Within DFT (PBEsol), the (010) surface plane of orthorhombic O4 Ru1 W1 in Cmmm (d_slab = 6.8 Å) is found to have a work function φ of 5.51 eV.
S substituting for P (9-fold site) in PdCuP in P-62m (16.7% S) was studied in DFT (PBEsol), where its density of states within about 0.4 eV of the Fermi energy equals 0.412 states/eV per atom.
Within r2SCAN meta-GGA, the neutral N self-interstitial in B1 ZrN (N-rich environment, 32 atoms per supercell) is found to have a ΔEf of 2.61 eV.
Within DFT (PBEsol), the (112̄0) surface plane of hexagonal Mo2 N3 W1 in P6̄m2 (d_slab = 5.7 Å) is found to have a surface energy of 2.19 J/m².